Calculated properties

With rev-vdW-DF2, we obtain for Co(CH3CH(CH2)CH3)(tmeda)Cl adsorbed on Al/Co-terminated CoAl(110) (tmeda: tetramethylethylenediamine) (remark: a bond is so stretched that an adsorbate may be little more than its pieces) a shortest bond from adsorbate Co to surface Co of 2.23 Å, a shortest bond from adsorbate Co to surface Al of 2.59 Å, a shortest bond from adsorbate C to surface Co of 2.08 Å, a shortest bond from adsorbate H to surface Co of 1.80 Å, a shortest bond from adsorbate Cl to surface Al of 2.43 Å and a longest C-C bond length within the adsorbate of 1.54 Å.
With rev-vdW-DF2, we obtain for Co(cyclo[C(CHCH3)CHCHCHCH])* on Co(0001) a shortest bond from adsorbate Co to surface Co of 2.19 Å, a shortest bond from adsorbate C to surface Co of 2.06 Å, a Co-C bond length within the adsorbate of 1.96 Å and a longest C-C bond length within the adsorbate of 1.52 Å.